Calculated properties

* Mn₂TiO₆ (space group Pmn2₁): DFT (r2SCAN) formation energy -2.4 eV/atom
* YInW₂N₆ (space group Pbcn): DFT (r2SCAN) formation energy -0.7 eV/atom